Simulation summary

1. ZrTiFe2H2 [Amm2], (010) surface, 9.0 Å film: PBE E_vac − E_F 3.46 eV
2. TiSn2SSe5 [No. 156], Cl_Se defect (site 5 of 5), substituted fraction x = 1/20: LDA computed energy of the lowest unoccupied state relative to the highest occupied state 0.000 eV
3. ordered Hg0.5Zn0.5S0.5Se0.5 [No. 160], (11-20) surface plane, 4.1-Å-thick slab: PBE average nearest-neighbor distance 2.374 Å, distance between the top and bottom atomic planes of the slab 2.489 Å, shortest interatomic distance d_min 2.292 Å
4. ordered In0.5Ga0.5Te [No. 187], Pb_In defect, substituted fraction x = 1/8: LDA (remark: doubtful: the moment doesn't fit the electron count, so bands are partly filled on this k-mesh) total magnetization of the cell 0.551 μB, highest spin moment of any atom 0.149 μB